Relaxed structures from a DFT study of an O vacancy near the interface of amorphous ZrO2 on amorphous SiO2

They can include metastable forms and reference structures, such as a clean host or a free molecule. Learned potentials proposed many of the starting structures, and made any amorphous part.

A periodic cell (O149Si35Zr40, charge +2), relaxed in r2SCAN:
224
Lattice="11 0 0 0 11 0 0 0 24.5741" pbc="T T T"
Si 8.033 2.515 0.144
Zr 8.085 7.337 0.208
Zr 3.26 10.479 0.396
O 1.199 3.493 0.568
O 1.041 8.927 0.623
O 6.987 1.435 0.826
O 1.649 0.584 0.907
Zr 4.398 7.443 0.939
O 9.307 2.92 1.101
O 6.331 7.793 1.191
O 9.147 8.819 1.242
Zr 10.424 4.84 1.288
Zr 7.3 10.18 1.387
Zr 10.841 10.569 1.375
O 3.952 1.004 1.665
O 8.964 0.261 1.885
O 8.685 6.165 1.892
O 3.455 9.309 2.007
Zr 2.176 2.224 2.085
O 0.617 5.964 2.301
O 4.087 3.435 2.502
O 3.398 6.71 2.507
Zr 5.627 2.026 2.627
O 0.141 1.375 2.764
O 5.872 10.836 2.851
O 7.347 3.047 3.04
O 0.157 9.197 2.975
Zr 9.235 1.951 3.125
O 7.552 9.09 3.141
O 9.809 4.208 3.231
Zr 1.662 7.768 3.321
Zr 9.329 8.174 3.283
O 1.474 3.501 3.488
Zr 7.813 5.03 3.478
Zr 3.839 10.595 3.628
O 5.904 5.523 3.733
O 2.473 1.027 3.847
Zr 3.942 5.09 3.773
O 8.202 0.602 4.344
Zr 0.367 5.064 4.447
O 10.92 7.186 4.441
O 5.101 1.628 4.513
O 8.344 6.702 4.55
O 2.751 8.892 4.561
O 2.18 6.043 4.67
Zr 6.818 9.97 4.852
Zr 1.154 2.018 5.088
O 10.031 2.372 5.172
O 9.121 9.128 5.234
O 4.82 10.157 5.276
O 3.835 3.861 5.39
O 6.182 8.104 5.539
O 0.294 0.161 5.647
O 7.642 4.426 5.575
O 4.45 6.275 5.727
O 1.246 3.923 5.92
Zr 6.513 6.182 6.01
Zr 9.222 0.356 6.092
O 10.158 5.378 6.116
Zr 9.742 7.41 6.269
Zr 4.15 8.381 6.266
Zr 4.455 2.167 6.412
O 2.42 1.605 6.676
Zr 9.159 3.626 6.738
Zr 2.76 5.161 6.74
O 7.304 10.655 6.706
O 8.416 1.827 7.213
O 0.461 8.06 7.172
Zr 0.899 10.096 7.208
O 8.065 6.849 7.267
O 2.836 9.714 7.422
O 4.878 0.535 7.629
O 5.939 2.851 7.642
O 3.143 7.032 7.59
O 9.847 10.285 7.764
O 3.433 3.632 8.019
O 5.115 8.704 8.009
O 0.006 3.046 8.097
O 1.252 5.489 8.162
O 5.867 5.737 8.158
Zr 6.781 0.947 8.312
O 8.801 4.232 8.621
O 0.936 0.414 8.732
Zr 1.827 2.228 8.668
Zr 1.625 7.407 8.918
Zr 4.015 10.334 9.104
Zr 7.824 6.046 9.169
Zr 5.121 3.958 9.371
Zr 10.83 4.614 9.414
O 9.817 6.478 9.449
Zr 4.871 7.343 9.492
O 8.43 1.085 9.728
O 3.348 1.266 9.652
O 0.401 8.92 9.727
O 6.066 10.431 9.73
O 3.163 8.489 9.78
Zr 10.111 10.74 9.79
O 3.798 5.727 10.027
O 6.904 7.585 9.981
O 5.981 2.175 10.145
O 6.865 4.605 10.342
O 1.386 3.487 10.413
Zr 7.971 2.861 10.734
O 1.089 6.253 10.664
O 9.041 9.251 10.784
O 9.832 3.685 11.046
Zr 10.426 7.673 11.119
O 10.875 0.892 11.162
O 4.004 3.604 11.155
Zr 7.035 9.356 11.182
O 5.079 8.293 11.465
O 3.855 10.544 11.457
Zr 4.189 1.631 11.594
Zr 2.594 5.029 11.626
Zr 0.233 2.556 12.093
O 8.99 6.623 12.131
O 7.37 10.892 12.336
Si 4.166 9.268 12.404
O 2.363 1.874 12.534
O 7.914 2.4 12.622
O 0.383 7.959 12.782
O 5.472 1.574 13.069
O 1.001 4.325 13.14
Si 7.032 1.176 13.249
O 3.502 5.873 13.16
O 7.258 8.186 13.179
O 2.958 8.636 13.27
Si 8.411 7.064 13.556
O 5.235 9.729 13.574
O 0.312 1.808 13.949
Si 1.864 1.394 14.04
O 2.072 10.832 14.201
Si 0.074 7.658 14.335
Si 6.156 8.645 14.342
O 7.739 5.897 14.44
O 9.642 4.163 14.487
O 9.471 7.855 14.504
Si 0.237 4.592 14.594
Si 4.312 6.02 14.55
O 5.337 7.294 14.603
Si 2.36 9.326 14.629
O 7.422 0.886 14.785
O 5.07 4.601 14.792
O 0.426 6.171 14.808
O 2.793 2.165 15.09
O 0.996 8.669 15.179
Si 8.422 4.773 15.398
O 7.03 9.346 15.506
O 3.43 9.277 15.842
O 3.405 6.267 15.89
O 7.218 3.84 15.995
O 0.755 3.904 15.953
Si 7.623 10.818 15.965
Si 5.59 3.919 16.177
O 4.943 2.455 16.48
O 9.167 10.887 16.482
Si 3.392 1.993 16.584
O 9.193 5.424 16.67
O 0.278 1.477 16.99
O 3.068 0.505 17.104
O 6.747 0.224 17.252
Si 0.898 2.978 17.261
Si 3.318 9.934 17.321
O 5.01 4.845 17.4
Si 4.1 6.2 17.361
Si 9.987 0.709 17.619
O 2.491 2.926 17.56
O 5.158 7.402 17.633
Si 8.852 5.759 18.209
O 2.269 9.063 18.209
O 4.663 9.877 18.152
O 7.44 6.473 18.258
O 9.108 1.883 18.352
O 2.968 6.446 18.5
Si 6.135 10.363 18.454
O 0.146 3.534 18.594
Si 6.336 7.498 18.738
O 9.966 6.74 18.834
O 6.963 8.997 18.766
O 10.402 10.699 18.825
O 8.72 4.401 19.069
Si 9.695 3.135 19.207
Si 2.494 7.824 19.244
O 6.057 0.295 19.748
O 1.141 7.489 20.031
O 5.832 7.055 20.224
Si 10.559 7.357 20.186
O 3.546 8.29 20.403
Si 9.984 10.387 20.355
O 9.951 8.792 20.586
O 8.509 10.911 20.727
O 9.767 2.778 20.806
Si 7.061 0.571 20.949
O 7.219 2.162 21.089
Si 4.679 7.519 21.256
O 0.056 0.09 21.358
O 10.208 6.372 21.447
Si 8.488 2.854 21.797
O 3.933 6.264 21.976
O 8.092 4.386 22.099
O 6.381 10.985 22.291
O 5.371 8.516 22.354
O 5.472 4.297 22.679
Si 0.573 0.357 22.856
O 0.441 4.568 22.934
Si 10.899 6.101 22.859
O 1.208 1.887 22.97
O 1.018 7.298 23.037
O 2.933 3.934 23.102
Si 4.105 5.067 23.061
O 1.799 10.161 23.081
Si 6.937 4.767 23.158
Si 6.128 9.68 23.169
O 8.663 2.126 23.258
O 7.049 6.338 23.429
Si 1.452 3.417 23.502
Si 1.638 8.592 23.751
O 7.518 9.237 23.918
O 10.505 0.007 23.994
O 3.232 8.414 24.082
O 9.926 6.162 24.191
O 4.245 5.76 24.524
O 5.283 10.159 24.503
O 7.234 3.941 24.551

A periodic cell (O149Si35Zr40, charge +1, net moment 1 μB), relaxed in r2SCAN:
224
Lattice="11 0 0 0 11 0 0 0 24.5741" pbc="T T T"
O 7.3 4.008 0.018
Si 8.035 2.534 0.164
Zr 8.063 7.432 0.17
Zr 3.235 10.507 0.394
O 1.306 3.439 0.569
O 0.998 8.921 0.617
O 6.957 1.463 0.799
O 1.614 0.567 0.939
Zr 4.365 7.463 0.943
O 9.324 2.89 1.11
O 6.29 7.882 1.156
O 9.122 8.9 1.224
Zr 10.218 4.929 1.319
Zr 7.274 10.229 1.388
Zr 10.802 10.575 1.385
O 3.924 1.022 1.662
O 8.933 0.303 1.897
O 8.638 6.343 1.918
O 3.453 9.313 1.982
Zr 2.146 2.25 2.082
O 0.53 6.015 2.375
O 4.08 3.448 2.51
O 3.369 6.713 2.505
Zr 5.602 2.04 2.637
O 0.131 1.38 2.814
O 5.846 10.857 2.851
O 7.328 3.049 3.003
O 0.12 9.196 2.973
O 7.534 9.118 3.137
Zr 9.23 1.977 3.153
Zr 1.603 7.742 3.309
Zr 9.29 8.172 3.271
O 9.794 4.17 3.362
Zr 7.819 5.031 3.417
O 1.487 3.51 3.521
Zr 3.8 10.581 3.625
O 5.885 5.52 3.734
Zr 3.925 5.1 3.773
O 2.477 1.027 3.879
O 8.177 0.621 4.357
Zr 0.337 5.087 4.449
O 5.126 1.663 4.537
O 10.889 7.225 4.495
O 2.745 8.884 4.54
O 8.32 6.706 4.556
O 2.167 6.055 4.688
Zr 6.797 9.997 4.849
Zr 1.137 2.03 5.086
O 10.01 2.331 5.228
O 9.073 9.143 5.247
O 4.794 10.18 5.277
O 3.816 3.872 5.402
O 6.153 8.122 5.508
O 0.284 0.149 5.649
O 7.617 4.409 5.566
O 4.44 6.285 5.722
O 1.218 3.929 5.939
Zr 6.506 6.187 5.935
Zr 9.208 0.359 6.096
O 10.136 5.391 6.15
Zr 4.133 8.385 6.241
Zr 9.714 7.427 6.274
Zr 4.44 2.178 6.406
O 2.404 1.613 6.684
Zr 9.119 3.634 6.711
Zr 2.737 5.17 6.729
O 7.28 10.661 6.716
O 8.394 1.829 7.229
O 8.02 6.845 7.249
O 0.44 8.07 7.194
Zr 0.885 10.102 7.208
O 2.823 9.72 7.412
O 4.862 0.545 7.63
O 5.92 2.859 7.649
O 3.13 7.042 7.586
O 9.833 10.291 7.776
O 3.412 3.646 8.028
O 5.1 8.713 7.997
O 10.994 3.039 8.124
O 1.24 5.498 8.173
O 5.83 5.737 8.17
Zr 6.767 0.951 8.305
O 8.779 4.223 8.623
O 0.931 0.412 8.742
Zr 1.814 2.237 8.656
Zr 1.614 7.415 8.915
Zr 7.793 6.039 9.138
Zr 3.995 10.344 9.089
Zr 5.101 3.969 9.359
Zr 10.81 4.621 9.403
O 9.785 6.483 9.446
Zr 4.858 7.351 9.469
O 8.415 1.083 9.734
O 3.336 1.276 9.654
O 0.388 8.925 9.745
O 6.048 10.432 9.725
O 3.151 8.502 9.776
Zr 10.103 10.743 9.792
O 3.767 5.748 10.031
O 6.891 7.582 9.977
O 5.965 2.182 10.151
O 6.848 4.611 10.341
O 1.375 3.505 10.421
Zr 7.964 2.874 10.707
O 1.065 6.265 10.667
O 9.025 9.252 10.781
O 9.822 3.7 11.049
Zr 10.408 7.671 11.111
O 10.86 0.9 11.17
O 3.993 3.619 11.156
Zr 7.02 9.358 11.161
O 5.068 8.3 11.465
O 3.844 10.557 11.458
Zr 4.189 1.645 11.578
Zr 2.579 5.043 11.612
Zr 0.225 2.571 12.079
O 8.986 6.624 12.152
O 7.35 10.889 12.331
Si 4.156 9.28 12.397
O 2.359 1.885 12.529
O 7.907 2.405 12.598
O 0.364 7.977 12.781
O 5.465 1.585 13.068
O 0.987 4.337 13.143
Si 7.026 1.185 13.227
O 3.486 5.886 13.161
O 7.248 8.197 13.18
O 2.945 8.653 13.265
Si 8.402 7.081 13.565
O 5.216 9.741 13.577
O 0.304 1.827 13.945
Si 1.855 1.412 14.03
O 2.057 10.85 14.209
Si 0.061 7.672 14.331
Si 6.145 8.661 14.335
O 9.625 4.174 14.485
O 7.726 5.919 14.457
Si 4.3 6.037 14.543
O 9.46 7.875 14.516
Si 0.221 4.604 14.588
O 5.327 7.309 14.604
Si 2.349 9.341 14.623
O 7.435 0.903 14.764
O 5.062 4.62 14.792
O 0.406 6.184 14.808
O 2.78 2.185 15.085
O 0.99 8.677 15.178
Si 8.412 4.786 15.399
O 7.021 9.366 15.499
O 3.422 9.296 15.836
O 3.399 6.284 15.889
Si 7.615 10.84 15.948
O 0.735 3.918 15.953
O 7.208 3.853 15.998
Si 5.581 3.939 16.176
O 4.926 2.479 16.483
O 9.151 10.908 16.492
Si 3.376 2.015 16.578
O 9.191 5.429 16.669
O 0.26 1.493 17.002
O 3.057 0.526 17.099
O 6.723 0.263 17.219
Si 0.879 2.997 17.261
Si 3.313 9.957 17.312
O 5.01 4.87 17.4
Si 4.101 6.224 17.357
Si 9.971 0.725 17.633
O 2.473 2.945 17.558
O 5.158 7.428 17.626
O 4.659 9.905 18.144
Si 8.853 5.782 18.203
O 7.45 6.516 18.238
O 2.269 9.086 18.203
O 9.098 1.9 18.373
Si 6.13 10.402 18.43
O 2.969 6.469 18.495
O 0.131 3.558 18.594
Si 6.345 7.538 18.721
O 6.967 9.04 18.734
O 9.977 6.756 18.82
O 10.384 10.705 18.831
O 8.705 4.427 19.066
Si 9.682 3.163 19.218
Si 2.498 7.849 19.24
O 6.061 0.344 19.715
O 1.142 7.528 20.02
O 5.856 7.106 20.212
Si 10.564 7.365 20.181
O 3.555 8.307 20.393
Si 9.967 10.391 20.364
O 9.933 8.792 20.587
O 8.49 10.919 20.724
O 9.76 2.827 20.82
Si 7.053 0.612 20.93
O 7.227 2.201 21.058
Si 4.697 7.55 21.25
O 0.033 0.098 21.363
O 10.241 6.349 21.414
Si 8.473 2.899 21.805
O 3.984 6.274 21.957
O 8.062 4.427 22.107
O 6.345 0.044 22.259
O 5.364 8.57 22.335
O 5.467 4.282 22.748
Si 0.553 0.378 22.864
O 1.194 1.904 22.95
Si 10.876 6.121 22.868
O 2.899 3.978 23.02
O 0.388 4.578 23.01
O 1.014 7.308 23.02
Si 4.093 5.082 23.058
O 1.773 10.177 23.085
Si 6.928 4.803 23.195
Si 6.099 9.747 23.153
O 8.632 2.16 23.256
O 6.989 6.377 23.442
Si 1.451 3.431 23.514
Si 1.615 8.602 23.754
O 7.498 9.312 23.888
O 10.479 0.036 23.996
O 9.84 6.274 24.124
O 3.212 8.434 24.075
O 4.195 5.78 24.518
O 5.251 10.234 24.469

A periodic cell (O149Si35Zr40), relaxed in r2SCAN:
224
Lattice="11 0 0 0 11 0 0 0 24.5741" pbc="T T T"
O 7.01 3.73 0.183
Zr 7.934 7.464 0.19
Si 8.003 2.428 0.258
Zr 3.193 10.356 0.523
Zr 4.52 6.995 0.641
O 1.074 8.859 0.698
O 1.33 3.429 0.843
O 1.626 0.541 0.929
O 6.984 1.302 0.906
O 9.298 2.86 1.149
O 6.135 8.126 1.129
Zr 10.823 4.543 1.201
O 9.079 8.846 1.231
Zr 10.834 10.553 1.369
Zr 7.265 10.179 1.452
O 3.938 0.897 1.801
O 8.575 6.298 1.825
O 8.997 0.249 1.931
Zr 2.196 2.185 2.108
O 3.222 9.275 2.196
O 0.664 6.034 2.321
O 3.548 6.604 2.348
O 4.154 3.398 2.544
Zr 5.639 1.979 2.699
O 0.17 1.365 2.831
O 5.86 10.782 2.943
O 7.366 3.024 3.044
O 0.139 9.179 2.956
Zr 9.264 1.94 3.164
O 9.849 4.199 3.247
Zr 1.731 7.782 3.162
Zr 9.338 8.107 3.221
O 7.578 9.051 3.189
Zr 7.896 5.031 3.333
O 1.51 3.486 3.564
O 5.966 5.492 3.736
Zr 3.796 10.546 3.7
Zr 3.986 5.085 3.755
O 2.507 1.014 3.99
O 8.202 0.59 4.375
Zr 0.4 5.112 4.413
O 8.37 6.644 4.512
O 10.945 7.212 4.461
O 5.196 1.633 4.605
O 2.247 6.041 4.597
O 2.741 8.808 4.648
Zr 6.828 9.947 4.869
Zr 1.165 2.053 5.115
O 10.034 2.351 5.214
O 9.116 9.106 5.263
O 4.83 10.13 5.339
O 3.855 3.843 5.404
O 6.198 8.075 5.531
O 7.661 4.377 5.556
O 0.302 0.162 5.657
O 4.479 6.243 5.708
Zr 6.551 6.138 5.91
O 1.261 3.961 5.951
Zr 9.235 0.341 6.102
O 10.181 5.366 6.11
Zr 9.784 7.41 6.232
Zr 4.166 8.341 6.244
Zr 4.469 2.167 6.427
O 2.43 1.61 6.725
Zr 9.149 3.634 6.689
Zr 2.788 5.143 6.719
O 7.325 10.63 6.745
O 8.431 1.82 7.224
O 8.085 6.794 7.216
O 0.485 8.059 7.195
Zr 0.929 10.091 7.185
O 2.851 9.681 7.453
O 3.202 7.003 7.612
O 4.893 0.531 7.65
O 5.957 2.847 7.666
O 9.887 10.277 7.783
O 3.449 3.645 8.044
O 5.134 8.707 8.019
O 0.05 3.024 8.135
O 1.279 5.501 8.171
O 5.871 5.724 8.16
Zr 6.806 0.928 8.301
O 8.829 4.204 8.63
O 0.985 0.38 8.745
Zr 1.853 2.211 8.677
Zr 1.663 7.414 8.901
Zr 7.841 6.03 9.106
Zr 4.032 10.321 9.099
Zr 5.143 3.955 9.368
Zr 10.864 4.617 9.397
O 9.83 6.474 9.449
Zr 4.904 7.333 9.465
O 8.464 1.067 9.721
O 3.386 1.268 9.677
O 6.091 10.421 9.729
O 3.197 8.473 9.803
O 0.439 8.912 9.759
Zr 10.158 10.725 9.786
O 3.823 5.726 10.049
O 6.94 7.567 9.966
O 6.011 2.176 10.166
O 6.892 4.609 10.326
O 1.423 3.506 10.44
Zr 8.024 2.879 10.655
O 1.116 6.256 10.664
O 9.082 9.234 10.784
O 9.874 3.707 11.049
Zr 10.466 7.653 11.111
Zr 7.071 9.339 11.14
O 10.917 0.906 11.151
O 4.036 3.609 11.183
O 5.119 8.292 11.477
O 3.883 10.547 11.472
Zr 4.233 1.636 11.59
Zr 2.623 5.037 11.61
Zr 0.257 2.57 12.08
O 9.046 6.599 12.145
O 7.396 10.884 12.29
Si 4.211 9.275 12.409
O 7.969 2.407 12.55
O 2.4 1.866 12.552
O 0.426 7.939 12.792
O 5.528 1.583 13.069
Si 7.093 1.189 13.178
O 1.028 4.313 13.171
O 3.499 5.915 13.165
O 7.311 8.186 13.157
O 3.008 8.668 13.307
Si 8.453 7.06 13.549
O 5.281 9.745 13.579
O 0.319 1.807 13.945
Si 1.873 1.409 14.046
Si 0.118 7.64 14.34
Si 6.214 8.655 14.312
O 2.08 10.851 14.262
O 9.64 4.157 14.439
O 7.74 5.898 14.414
Si 4.326 6.064 14.536
O 9.511 7.836 14.515
Si 0.237 4.576 14.599
O 5.383 7.311 14.584
O 7.556 0.899 14.695
Si 2.401 9.345 14.663
O 5.054 4.629 14.784
O 0.446 6.152 14.836
O 2.762 2.211 15.115
O 1.049 8.643 15.192
Si 8.41 4.747 15.342
O 7.112 9.35 15.461
O 7.204 3.809 15.93
O 3.461 6.342 15.902
O 3.471 9.332 15.886
Si 7.624 10.855 15.9
O 0.676 3.886 15.991
Si 5.589 3.96 16.164
O 4.888 2.54 16.525
Si 3.344 2.061 16.613
O 9.16 5.379 16.625
O 9.095 10.949 16.579
O 6.57 0.293 17.03
O 3.063 0.565 17.132
O 0.218 1.492 17.097
Si 0.826 3.003 17.326
O 5.107 4.943 17.387
Si 4.203 6.304 17.351
Si 3.342 10.004 17.359
O 2.427 2.971 17.596
O 5.282 7.498 17.58
Si 9.945 0.703 17.736
Si 8.899 5.747 18.164
O 2.296 9.126 18.233
O 7.62 6.675 18.267
O 4.656 9.975 18.257
Si 6.147 10.509 18.358
O 3.093 6.545 18.509
O 9.105 1.843 18.571
O 0.064 3.582 18.645
O 10.181 6.54 18.721
Si 6.456 7.658 18.688
O 7.033 9.177 18.65
O 10.363 10.588 18.831
O 8.61 4.406 19.024
Si 9.63 3.194 19.318
Si 2.557 7.896 19.268
O 6.259 0.546 19.553
O 1.193 7.556 20.011
Si 10.641 7.199 20.111
O 5.948 7.247 20.174
Si 9.941 10.171 20.34
O 3.599 8.351 20.434
O 9.816 8.56 20.427
O 8.545 10.855 20.774
Si 7.126 0.613 20.889
O 9.697 3.028 20.953
O 7.266 2.195 21.151
Si 4.755 7.545 21.229
O 10.429 6.113 21.305
O 0.1 10.708 21.328
Si 2.014 2.587 21.519
O 4.09 6.176 21.779
Si 8.41 2.989 21.955
O 6.252 10.926 22.043
O 2.716 3.847 22.336
O 7.863 4.465 22.391
O 5.386 8.441 22.444
O 1.477 1.519 22.694
O 5.297 4.071 22.74
Si 0.675 0.093 22.784
Si 3.884 4.884 22.765
Si 10.48 6.458 22.89
O 0.868 7.349 23.022
Si 6 9.792 23.135
O 1.884 9.953 23.117
O 8.604 2.148 23.34
O 9.18 7.316 23.26
Si 6.63 4.625 23.453
Si 1.65 8.455 23.833
O 10.562 5.228 23.928
O 10.586 10.923 23.943
O 7.37 9.473 23.965
O 6.416 6.116 24.066
O 3.229 8.204 24.214
O 3.7 5.448 24.261
O 5.01 10.408 24.256

A periodic cell (O149Si35Zr40, charge +2), relaxed in HSE06:
224
Lattice="11 0 0 0 11 0 0 0 24.5741" pbc="T T T"
Si 8.023 2.514 0.158
Zr 8.059 7.332 0.241
Zr 3.27 10.485 0.416
O 1.205 3.476 0.59
O 1.051 8.957 0.636
O 1.663 0.582 0.931
O 6.989 1.435 0.855
Zr 4.38 7.441 0.956
O 9.292 2.929 1.115
O 6.303 7.772 1.201
Zr 10.402 4.846 1.297
O 9.119 8.808 1.266
Zr 7.308 10.193 1.406
Zr 10.856 10.575 1.386
O 3.949 1.008 1.704
O 8.972 0.254 1.882
O 8.673 6.133 1.896
O 3.49 9.323 2.013
Zr 2.171 2.213 2.107
O 0.61 5.931 2.312
O 4.09 3.442 2.543
O 3.396 6.711 2.527
Zr 5.619 2.028 2.659
O 0.127 1.352 2.758
O 5.882 10.855 2.869
O 0.152 9.173 2.971
Zr 9.235 1.938 3.123
O 7.343 3.038 3.069
O 9.804 4.197 3.239
O 7.548 9.1 3.151
Zr 1.655 7.753 3.349
Zr 9.324 8.188 3.3
O 1.446 3.46 3.505
Zr 7.827 5.013 3.505
Zr 3.843 10.602 3.631
Zr 3.966 5.103 3.795
O 5.924 5.516 3.773
O 2.454 1.011 3.862
O 8.221 0.59 4.346
Zr 0.376 5.044 4.433
O 10.92 7.17 4.432
O 5.067 1.621 4.528
O 8.347 6.707 4.544
O 2.752 8.881 4.552
O 2.181 6.026 4.669
Zr 6.823 9.964 4.86
Zr 1.151 2.008 5.103
O 10.034 2.36 5.174
O 9.131 9.115 5.237
O 4.827 10.128 5.254
O 3.845 3.88 5.405
O 7.659 4.44 5.586
O 6.188 8.106 5.564
O 0.293 0.168 5.686
O 4.451 6.289 5.728
O 1.251 3.92 5.913
Zr 6.514 6.193 6.006
Zr 9.218 0.37 6.099
O 10.166 5.365 6.084
Zr 9.746 7.384 6.246
Zr 4.145 8.381 6.262
Zr 4.442 2.183 6.423
O 2.423 1.629 6.685
Zr 9.174 3.628 6.731
Zr 2.749 5.161 6.736
O 7.31 10.673 6.694
O 8.407 1.844 7.202
O 0.433 8.063 7.171
Zr 0.874 10.09 7.235
O 8.083 6.829 7.257
O 2.817 9.714 7.417
O 4.881 0.539 7.616
O 5.923 2.85 7.643
O 3.121 7.033 7.567
O 9.838 10.317 7.773
O 3.432 3.645 8.022
O 5.094 8.701 8.003
O 0.021 3.056 8.102
O 1.245 5.501 8.155
O 5.872 5.746 8.155
Zr 6.774 0.955 8.302
O 8.83 4.257 8.593
O 0.926 0.426 8.734
Zr 1.828 2.228 8.664
Zr 1.626 7.413 8.903
Zr 4.021 10.33 9.08
Zr 7.826 6.04 9.152
Zr 5.129 3.96 9.361
Zr 10.836 4.619 9.411
O 9.809 6.465 9.473
Zr 4.877 7.348 9.486
O 3.344 1.255 9.636
O 8.421 1.087 9.712
O 0.398 8.92 9.704
O 6.071 10.429 9.698
O 3.17 8.484 9.759
Zr 10.106 10.754 9.789
O 3.825 5.732 10.032
O 6.903 7.576 9.964
O 5.981 2.18 10.128
O 6.885 4.588 10.307
O 1.388 3.499 10.407
O 1.103 6.261 10.642
Zr 7.973 2.846 10.726
O 9.047 9.257 10.765
O 9.834 3.662 11.02
O 3.997 3.599 11.125
Zr 10.426 7.679 11.101
Zr 7.041 9.354 11.145
O 10.856 0.906 11.152
O 5.09 8.315 11.442
O 3.867 10.551 11.433
Zr 4.183 1.632 11.57
Zr 2.605 5.037 11.601
Zr 0.248 2.563 12.072
O 8.998 6.643 12.12
O 7.35 10.878 12.303
Si 4.175 9.283 12.388
O 2.368 1.875 12.521
O 7.898 2.382 12.596
O 0.386 7.945 12.758
O 5.465 1.563 13.034
O 0.983 4.324 13.127
O 3.496 5.862 13.145
Si 7.019 1.159 13.222
O 7.261 8.194 13.155
O 2.965 8.657 13.252
Si 8.417 7.08 13.542
O 5.234 9.732 13.565
O 0.312 1.817 13.919
Si 1.859 1.397 14.024
O 2.051 10.835 14.18
Si 0.076 7.655 14.31
Si 6.159 8.645 14.317
O 7.747 5.917 14.429
O 9.628 4.173 14.495
Si 4.31 6.025 14.532
O 9.478 7.871 14.481
Si 0.224 4.591 14.583
O 5.336 7.296 14.568
Si 2.357 9.336 14.611
O 7.422 0.865 14.753
O 5.063 4.609 14.781
O 0.413 6.17 14.793
O 2.781 2.154 15.085
O 1 8.662 15.15
Si 8.412 4.794 15.398
O 7.035 9.338 15.482
O 3.41 9.302 15.836
O 0.738 3.904 15.945
O 3.417 6.285 15.876
Si 7.617 10.811 15.945
O 7.205 3.862 15.983
Si 5.579 3.931 16.167
O 4.924 2.472 16.47
O 9.151 10.891 16.488
Si 3.379 2.001 16.58
O 9.167 5.447 16.674
O 0.257 1.481 16.984
O 3.067 0.518 17.115
O 6.722 0.216 17.217
Si 0.879 2.979 17.253
Si 4.104 6.213 17.349
Si 3.308 9.947 17.32
O 5.001 4.854 17.388
O 2.471 2.931 17.548
Si 9.976 0.71 17.622
O 5.172 7.4 17.63
O 4.655 9.879 18.146
Si 8.848 5.76 18.22
O 2.267 9.074 18.212
O 7.446 6.481 18.301
O 9.1 1.878 18.359
Si 6.128 10.367 18.433
O 2.973 6.466 18.483
O 0.134 3.525 18.593
Si 6.335 7.509 18.745
O 6.957 9.008 18.751
O 10.407 10.71 18.83
O 9.971 6.72 18.856
O 8.713 4.392 19.059
Si 9.685 3.13 19.21
Si 2.495 7.833 19.24
O 6.074 0.304 19.724
O 1.147 7.484 20.024
O 5.826 7.085 20.231
Si 10.569 7.353 20.195
O 3.538 8.294 20.407
Si 9.994 10.388 20.358
O 9.966 8.793 20.576
O 8.517 10.904 20.724
O 9.747 2.781 20.811
Si 7.065 0.554 20.939
O 7.212 2.141 21.105
Si 4.67 7.527 21.264
O 0.055 0.086 21.377
O 10.228 6.386 21.471
Si 8.473 2.846 21.808
O 3.928 6.266 21.972
O 8.07 4.374 22.106
O 6.384 10.948 22.265
O 5.356 8.506 22.38
O 5.458 4.308 22.694
Si 0.581 0.366 22.869
Si 10.902 6.123 22.891
O 1.205 1.899 22.978
O 0.44 4.59 22.989
O 2.925 3.943 23.111
Si 4.092 5.079 23.066
O 1.016 7.323 23.066
O 1.811 10.177 23.095
Si 6.926 4.76 23.172
Si 6.117 9.676 23.18
O 8.652 2.127 23.272
Si 1.451 3.423 23.527
O 7.062 6.324 23.456
Si 1.643 8.616 23.767
O 10.525 0.016 24.015
O 7.492 9.234 23.956
O 3.231 8.434 24.111
O 9.923 6.183 24.215
O 4.22 5.78 24.523
O 5.271 10.196 24.493
O 7.213 3.926 24.557
